Computed values

Within HSE06//r²SCAN+rVV10, the removal of one surface atom as SiBr2(g) on Si(100)-(2×1) passivated with one H per dimer atom, in which 3.4 H/nm² have been swapped for Br (1.18 nm² cell) (remark: not checked against measurements; an upper bound) is found to have a removal energy (at the easiest site found, with any ligands taken from the surface) of 5.70 eV. The removal of one surface atom as SnF4(g) on fluorinated rutile SnO2(110), with 4.7 terminal F and 4.7 bridging F per nm², after adsorbing 1.6 HF per nm² (1.29 nm² cell) was studied in r²SCAN+rVV10 (remark: not checked against measurements; an upper bound; sensitive to the slab's thickness), where its removal energy (at the easiest site found, with any ligands taken from the surface) equals 4.27 eV. The removal of one surface atom as SiF3(g) on initially bare Si0.5Ge0.5(100), with buckled dimers (p(2×2)), after adsorbing 13.1 F per nm² (1.23 nm² cell) was studied in rev-vdW-DF2//r²SCAN+rVV10 (remark: not checked against measurements; a rebuilt layer, which a real surface needn't reach; an upper bound; one random arrangement of the alloy), where its removal energy (at the easiest site found, with any ligands taken from the surface) equals 2.61 eV. Within r²SCAN+rVV10, the removal of one surface atom as Cu(g) on bare Cu(111) following sulfur adsorption, 18.2 × 10¹⁴ cm⁻² S added (0.66 nm² cell) (remark: not checked against measurements; a rebuilt layer, which a real surface needn't reach; an upper bound) is found to have a removal energy (at the easiest site found, with any ligands taken from the surface) of 4.58 eV. Within r²SCAN+rVV10, the removal of one surface atom as AlF3(g) on AlN(0001), with NH2 on three in four of the top Al atoms and NH3 on the rest, after replacing 6.0 NH2 per nm² by F (1.00 nm² cell) (remark: not checked against measurements; an upper bound; the polar slab has an unscreened field) is found to have a removal energy (at the easiest site found, with any ligands taken from the surface) of 8.59 eV. Within RPBE//r²SCAN+rVV10, the removal of one surface atom as Ru(g) on initially bare RuAl(110), after adsorbing 23.9 F per nm² (1.00 nm² cell) (remark: not checked against measurements; a rebuilt layer, which a real surface needn't reach; an upper bound; r2SCAN+rVV10's magnetism here may be an artefact) is found to have a removal energy (at the easiest site found, with any ligands taken from the surface) of 5.57 eV. Within r²SCAN+rVV10, the removal of one surface atom as WO3(g) on bare W(110) following oxygen adsorption, 14.2 × 10¹⁴ cm⁻² O added (0.85 nm² cell) (remark: not checked against measurements; an upper bound) is found to have a removal energy (at the easiest site found, with any ligands taken from the surface) of 10.09 eV. Within rev-vdW-DF2//r²SCAN+rVV10, the removal of one surface atom as AlCl3(g) on bare Al(100) following chlorine adsorption, 9.4 × 10¹⁴ cm⁻² Cl added (1.27 nm² cell) (remark: not checked against measurements; a rebuilt layer, which a real surface needn't reach; an upper bound) is found to have a removal energy (at the easiest site found, with any ligands taken from the surface) of 1.12 eV. Within r²SCAN+rVV10, the removal of one surface atom as ZnF2(g) on rearranged model of OH-containing a-InGaZnO₄ with HF adsorbed at an areal density of 6.9 nm⁻² (1.16 nm² cell) (remark: not checked against measurements; a rebuilt layer, which a real surface needn't reach; an upper bound; one patch of a glass that a learned potential made) is found to have a removal energy (at the easiest site found, with any ligands taken from the surface) of 3.43 eV. Within rev-vdW-DF2//r²SCAN+rVV10, the removal of one surface atom as GaF3(g) on (0001)-oriented GaN with OH (θ = 0.75) and H₂O (θ = 0.25) on separate top Ga atoms, after F-for-OH substitution at an areal density of 8.6 × 10¹⁴ cm⁻² (1.05 nm² cell) (remark: not checked against measurements; an upper bound; the polar slab has an unscreened field; the starting surface has a lower form) is found to have a removal energy (at the easiest site found, with any ligands taken from the surface) of 5.72 eV. Within rev-vdW-DF2//r²SCAN+rVV10, the removal of one surface atom as GaF3(g) on initially bare GaAs(110), after adsorbing 8.9 HF per nm² (1.35 nm² cell) (remark: not checked against measurements; an upper bound) is found to have a removal energy (at the easiest site found, with any ligands taken from the surface) of 3.52 eV. Within RPBE//r²SCAN+rVV10, the removal of one surface atom as H2O(g) on initially clean α-Al₂O₃(0001) surface after adsorption of 10.2 HBr molecules per nm² (1.37 nm² cell) (remark: not checked against measurements; a rebuilt layer, which a real surface needn't reach; an upper bound) is found to have a removal energy (at the easiest site found, with any ligands taken from the surface) of 0.42 eV. The removal of one surface atom as HfF4(g) on OH-covered m-HfO₂(001) with 7.6 nm⁻² bridge-bonded OH, after one-for-one F-for-OH exchange of 7.6 OH nm⁻² (1.05 nm² cell) was studied in HSE06//r²SCAN+rVV10 (remark: not checked against measurements; an upper bound), where its removal energy (at the easiest site found, with any ligands taken from the surface) equals 5.38 eV. Within rev-vdW-DF2//r²SCAN+rVV10, the removal of one surface atom as NH3(g) on TiN(100) surface carrying 5.6 adsorbed hydrogen atoms per nm², with no adsorbates beforehand (0.71 nm² cell) (remark: not checked against measurements; a rebuilt layer, which a real surface needn't reach; an upper bound) is found to have a removal energy (at the easiest site found, with any ligands taken from the surface) of 0.78 eV. Within RPBE//r²SCAN+rVV10, the removal of one surface atom as GeCl(g) on Cl adsorbed on clean Ge(100)-p(2×2) with tilted dimers, 4.7 atoms/nm² (1.28 nm² cell) (remark: not checked against measurements; an upper bound) is found to have a removal energy (at the easiest site found, with any ligands taken from the surface) of 3.39 eV. Within r²SCAN+rVV10, the removal of one surface atom as SiF4(g) on α-cristobalite SiO2(101) with 4.9 F per nm², after replacing 3.7 O per nm² by 2 F each (1.63 nm² cell) (remark: not checked against measurements; an upper bound) is found to have a removal energy (at the easiest site found, with any ligands taken from the surface) of 2.03 eV. Within rev-vdW-DF2//r²SCAN+rVV10, the removal of one surface atom as PtBr4(g) on bare Pt(111) following bromine adsorption, 11.2 × 10¹⁴ cm⁻² Br added (0.80 nm² cell) (remark: not checked against measurements; a rebuilt layer, which a real surface needn't reach; an upper bound; r2SCAN+rVV10's magnetism here may be an artefact) is found to have a removal energy (at the easiest site found, with any ligands taken from the surface) of 2.80 eV. The removal of one surface atom as RuO2Cl2(g) on Ru(0001) surface with a (2×2) quarter-monolayer oxygen overlayer at hcp sites and 11.9 subsequently adsorbed chlorine atoms per nm² (1.01 nm² cell) was studied in rev-vdW-DF2//r²SCAN+rVV10 (remark: not checked against measurements; a rebuilt layer, which a real surface needn't reach; an upper bound), where its removal energy (at the easiest site found, with any ligands taken from the surface) equals 3.27 eV. The removal of one surface atom as H2O(g) on HF/m-ZrO₂(1̄11) at a coverage of 3.0 HF per nm², starting from the clean surface (1.33 nm² cell) was studied in rev-vdW-DF2//r²SCAN+rVV10 (remark: not checked against measurements; a rebuilt layer, which a real surface needn't reach; an upper bound), where its removal energy (at the easiest site found, with any ligands taken from the surface) equals 1.15 eV. Within RPBE//r²SCAN+rVV10, the removal of one surface atom as Mo(g) on bare Mo(100) following fluorine adsorption, 10.1 × 10¹⁴ cm⁻² F added (0.79 nm² cell) (remark: not checked against measurements; an upper bound; r2SCAN+rVV10's magnetism here may be an artefact) is found to have a removal energy (at the easiest site found, with any ligands taken from the surface) of 6.69 eV. The removal of one surface atom as ZnCl2(g) on initially clean w-ZnO(101̄0) after exchanging 0.7 O per nm² for 2 Cl each (1.34 nm² cell) was studied in RPBE//r²SCAN+rVV10 (remark: not checked against measurements; an upper bound), where its removal energy (at the easiest site found, with any ligands taken from the surface) equals 1.74 eV. Within HSE06//r²SCAN+rVV10, the removal of one surface atom as SiCl4(g) on 4H-SiC(0001), with one H on each top Si atom, after adsorbing 6.1 HCl per nm² (0.98 nm² cell) (remark: not checked against measurements; a rebuilt layer, which a real surface needn't reach; an upper bound; on the hexagonally stacked one of this polytype's two terraces) is found to have a removal energy (at the easiest site found, with any ligands taken from the surface) of 1.02 eV. Within r²SCAN+rVV10, the removal of one surface atom as SiF4(g) on initially bare CoSi2(111), ending in a Si-Co-Si trilayer, after adsorbing 24.6 F per nm² (1.10 nm² cell) (remark: not checked against measurements; a rebuilt layer, which a real surface needn't reach; an upper bound; r2SCAN+rVV10's magnetism here may be an artefact) is found to have a removal energy (at the easiest site found, with any ligands taken from the surface) of 0.09 eV. The removal of one surface atom as PF3(g) on InP(110) surface carrying 10.9 adsorbed fluorine atoms per nm², with no adsorbates beforehand (1.47 nm² cell) was studied in HSE06//r²SCAN+rVV10 (remark: not checked against measurements; a rebuilt layer, which a real surface needn't reach; an upper bound), where its removal energy (at the easiest site found, with any ligands taken from the surface) equals 1.47 eV.